Computed values

Calculations on BaPbHfZrO6 (Cm) with LDA (remark: doubtful: the cell and its end members may not have kept one structure) yield a mixing energy relative to BaPbHf2O6 and BaPbZr2O6 in the Imm2 structure of 0.535 meV/atom.